Simulation summary

At the RPBE level, a lone F ad-atom on Ni(100) shows a shortest distance to an Ni atom at the transition state of the lowest-barrier hop of 2.00 Å, an adatom height at the transition state of the easiest hop, relative to the clean surface's outermost atom of 1.41 Å, a q_Bader at the saddle point of the easiest hop of -0.69 e and an absolute value of the Hirshfeld-projected spin moment on the adatom, easiest-hop TS of 0.07 μ_B.